We ran transition-state theory on r2SCAN+rVV10 on the etch step (*CH2)SiF(CH3)2 + HCl(g) → *CH3 + SiClF(CH3)2(g) (HCl breaking the last Si-C back bond) on (101) surface of α-cristobalite SiO2 with a single-silanol density of 4.9 nm⁻² (supercell cross-section 1.63 nm²) (remark: this method missed its lab check on barriers) and found that its log₁₀[r(1 Torr, 25 °C)/s⁻¹] for reaction from the gas phase (r per free site) is -20.3, its log₁₀[r(1 Torr, 250 °C)/s⁻¹] for reaction from the gas phase (r per free site) is -10.6, its log₁₀[r(1 Torr, 600 °C)/s⁻¹] for reaction from the gas phase (r per free site) is -5.3, its log10 of the elementary-step rate constant in s⁻¹ from the adsorbed state at T = 25 °C is -16.6, its log10 of the elementary-step rate constant in s⁻¹ from the adsorbed state at T = 250 °C is -4.3 and its log10 of the elementary-step rate constant in s⁻¹ from the adsorbed state at T = 600 °C is 2.3.
When the etch step (*Ge)2(*GeH)Ge(OCH3) + HCl(g) → (*Ge)2GeCl(OCH3) + *GeH2 (HCl breaking the Ge-Ge dimer bond) on germanium (100) surface in the 2×1 reconstruction with one hydrogen atom at each end of every dimer (supercell cross-section 1.28 nm²) is calculated with transition-state theory on r2SCAN+rVV10 (remark: this method missed its lab check on barriers), the log₁₀[r(1 Torr, 25 °C)/s⁻¹] for reaction from the gas phase (r per free site) is -13.0, the log₁₀[r(1 Torr, 250 °C)/s⁻¹] for reaction from the gas phase (r per free site) is -6.1 and the log₁₀[r(1 Torr, 600 °C)/s⁻¹] for reaction from the gas phase (r per free site) is -2.2.
When the etch step Cl2(g) → Cl (held as an anion, near the surface but with no covalent bond to it) + Cl (on the site's neighbour Si), with the surface's Si-Si parted, and Si-H formed (the first reaction of Cl2 near the Si-Si chain bond of (*Si)(*SiH)2SiH) on Si(110), with one H on each top Si atom (1.25 nm² cell) is calculated with transition-state theory on r2SCAN+rVV10 (remark: this method missed its lab check on barriers; a lower path may exist; another bond may react more easily; the path was followed in a higher electronic state), the log₁₀[r(1 Torr, 25 °C)/s⁻¹] for reaction from the gas phase (r per free site) is -5.9, the log₁₀[r(1 Torr, 250 °C)/s⁻¹] for reaction from the gas phase (r per free site) is -1.9, the log₁₀[r(1 Torr, 600 °C)/s⁻¹] for reaction from the gas phase (r per free site) is 0.4, the log10 of the elementary-step rate constant in s⁻¹ from the adsorbed state at T = 25 °C is 0.9 and the log10 of the elementary-step rate constant in s⁻¹ from the adsorbed state at T = 250 °C is 6.1.
When the reaction N-Zr(NMe2)3* + NH3 → N-Zr(NH2)(NMe2)2* + HNMe2 (co-reactant's ligand exchange; following N-H* + Zr(NMe2)4 → N-Zr(NMe2)3* + HNMe2; the grafted Zr is bonded to one NH and one NH2 of the surface) on β-Si3N4 (0001) surface with NH2 and NH densities of 6.0 and 6.0 nm⁻², respectively (periodic surface cell, 1.50 nm²) is calculated with transition-state theory on HSE06-D3(BJ)//r2SCAN+rVV10 (remark: r2SCAN+rVV10 missed its lab check on barriers), the log10 of the gas-surface reaction rate in s⁻¹ per free site at a reactant gas pressure of 1 Torr and 100 °C is -2.7, the log10 of the gas-surface reaction rate in s⁻¹ per free site at a reactant gas pressure of 1 Torr and 200 °C is -1.9, the log10 of the gas-surface reaction rate in s⁻¹ per free site at a reactant gas pressure of 1 Torr and 300 °C is -1.3, the log10 of the gas-surface reaction rate in s⁻¹ per free site at a reactant gas pressure of 1 Torr and 400 °C is -0.9, the log10 k_ads→TS (k in s⁻¹) at 100 °C is -0.4 and the log10 k_ads→TS (k in s⁻¹) at 200 °C is 2.2.